We ran PW91 on CNNbTa [P3m1] and found that its density of states within about 0.4 eV of the Fermi level is 0.380 states/eV per atom.